Simulation summary

compound & case & expt. & method & work function [eV] \\
\hline
rutile RuO$_2$ & (100) surface plane, 4.5 Å thick layer & RuO2 (P42/mnm): work function 5 eV & PBEsol & 5.4 \\